Simulation summary

With GW (G₀W₀@PBE), we obtain for GaSb2Y in P3m1 a calculated band gap of 0.5 eV.

Calculations on GaSi in I-4m2 with PBE yield a DOS within ~0.2 eV of EF of 0.425 states/eV per atom and an average Fermi velocity of 11.59 10⁵ m/s.

Calculations on InSbSe3 in R3m with rVV10 yield an incompressibility of 38 GPa.

With HSE06@PBE, we obtain for GeSiC2 in P-4m2 (-1.5% biaxial strain in the (001) plane) a calculated band gap of 2.2 eV.